Calculated properties

W2Pt3Pd (Pmm2), neutral O interstitial, 36-atom cell, from the pure elements
functional: r2SCAN
defect formation energy: 0.99 eV

NaMg2AlSe4 (I-42m)
functional: r2SCAN
volume: 26.3 Å³/atom

monoclinic PbZrSr2O6 (P21/c), tantalum on the zirconium site, 1 in every 4 substituted
functional: vdW-DF3-opt1
remark: doubtful: it includes the strain energy of another functional's geometry
substitution energy: 0.75 eV

La3ScZn4 (P4/mmm), (110) surface, 7.4 Å film
functional: HSE03
theoretical band gap: 0.00 eV